Simulation summary

HSE06 hybrid DFT run on TiFePt2 (space group I4/mmm) finished: net moment = 0.8 μB per atom
r2SCAN+D3(BJ) run on SiI4 (space group I-43m, No. 217) finished: onset of strong absorption (10 per μm) = 3.803 eV, reflectance at 589 nm = 11.56 %, refractive index at 589 nm = 2.030, extinction coefficient at 589 nm = 0.000, refractive index at 193 nm = 1.564, extinction coefficient at 193 nm = 1.395